DFT results

Calculations on a free-standing (001) slab of monoclinic (P21/c) Hf0.5Zr0.5O2 with 6 cation layers (Hf and Zr in alternate planes, 2×1 cell, bare, doped with 1 Ge for Hf per 53 Å² cell, dopants in the outermost cation layer at the face with the lower vacuum level before doping) with PBEsol on r2SCAN+rVV10 geometries (remark: not checked against measurements; includes a lasting rearrangement of the host) yield a dopant solution energy (source: rutile GeO2, sink: monoclinic HfO2) of -0.525 eV per Ge and a doping-induced shift in the vacuum-level offset (high-E_vac side minus low-E_vac side, as assigned before doping) of -0.61 eV.